Calculated properties

formula	case	theory	remark	core-level Au 4f binding-energy shift (relative to Au on Si's site at charge -1) [eV]	final-state (screening) part of the Au 4f shift (relative to Au on Si's site at charge -1) [eV]
silicon	(Au_{Si} + O_{i}) complex, charge -1, atom: Au with 4 Si at 2.36 to 2.39 Å and 1 O at 2.89 Å, part of the defect	r²SCAN ΔSCF	such values missed their lab check, which had only other elements; the reference defect: the ground state's spin is unsure; one k-point can split like atoms by about 0.3 eV; the frozen core may make Au's shifts too large; less sure, as charge may have moved towards the hole	0.14	0.12